Computed values

Calculations on NiBeP (Pnma) with r2SCAN yield a net magnetization of 0.00 μ_B/atom.
Calculations on LiTiVO$_4$ (P4$_3$22) with r2SCAN+U yield a net magnetization of 0.00 μ_B/atom.
With r2SCAN, we obtain for FeCoAl2 (P4/mmm) a net magnetization of 0.21 μ_B/atom.
Calculations on RbNaO (P4/nmm) with r2SCAN+rVV10 yield a net magnetization of 0.00 μ_B/atom.